First-principles data

1. the gas-phase dissociation SiF3(OiPr)⁺ → SiF3 + OiPr⁺ (rearranged): ωB97M-V//ωB97X-D3(BJ) (remark: not checked against measurements) reaction energy for dissociation at 0 K 0.66 eV